According to r2SCAN+rVV10 shifted to the HSE06 gap, Tl2SnSeS in #11 has a long-wavelength index of refraction of 3.51, an electronic contribution to the dielectric constant of 12.3, a n at 589 nm of 3.97, an optical birefringence (λ → ∞) of 0.358, a 589 nm birefringence of 0.399 and a photon energy at which the direct absorption coefficient reaches 1 μm⁻¹ of 0.86 eV.
At the r2SCAN+U shifted to the HSE06 gap level, huntite-type CeFe3(BO3)4 shows a long-wavelength index of refraction of 1.91, an electronic contribution to the dielectric constant of 3.67, a n at 589 nm of 1.99, an optical birefringence (λ → ∞) of 0.069, a 589 nm birefringence of 0.045 and a photon energy at which the direct absorption coefficient reaches 1 μm⁻¹ of 2.33 eV.
At the r2SCAN shifted to the HSE06 gap level, Ba3WN4 in #31 shows a long-wavelength index of refraction of 2.29, an electronic contribution to the dielectric constant of 5.24, a n at 589 nm of 2.42, an optical birefringence (λ → ∞) of 0.035, a 589 nm birefringence of 0.048 and a photon energy at which the direct absorption coefficient reaches 1 μm⁻¹ of 3.12 eV.
According to r2SCAN shifted to the HSE06 gap, Y2BiSbO8 in #65 has a long-wavelength index of refraction of 2.03, an electronic contribution to the dielectric constant of 4.12, a n at 589 nm of 2.12, an optical birefringence (λ → ∞) of 0.158, a 589 nm birefringence of 0.145 and a photon energy at which the direct absorption coefficient reaches 1 μm⁻¹ of 2.64 eV.
At the r2SCAN+rVV10 shifted to the HSE06 gap level, Ba8P5I in #82 shows a long-wavelength index of refraction of 2.79, an electronic contribution to the dielectric constant of 7.77, a n at 589 nm of 3.55, an optical birefringence (λ → ∞) of 0.056, a 589 nm birefringence of 0.009 and a photon energy at which the direct absorption coefficient reaches 1 μm⁻¹ of 1.84 eV.
According to r2SCAN shifted to the HSE06 gap, Li4Ba2SrP4 in #71 has a long-wavelength index of refraction of 2.75, an electronic contribution to the dielectric constant of 7.57, a n at 589 nm of 3.10, an optical birefringence (λ → ∞) of 0.055, a 589 nm birefringence of 0.221 and a photon energy at which the direct absorption coefficient reaches 1 μm⁻¹ of 1.79 eV.
At the r2SCAN+rVV10 shifted to the HSE06 gap level, Rb3DyTm2Te6 in #12 shows a long-wavelength index of refraction of 2.46, an electronic contribution to the dielectric constant of 6.06, a n at 589 nm of 2.73, an optical birefringence (λ → ∞) of 0.144, a 589 nm birefringence of 0.251 and a photon energy at which the direct absorption coefficient reaches 1 μm⁻¹ of 2.99 eV.
According to r2SCAN+U shifted to the HSE06 gap, Cs3Sr2UO6 in #12 has a long-wavelength index of refraction of 1.88, an electronic contribution to the dielectric constant of 3.54, a n at 589 nm of 1.92, an optical birefringence (λ → ∞) of 0.023, a 589 nm birefringence of 0.020 and an Abbe number of 33.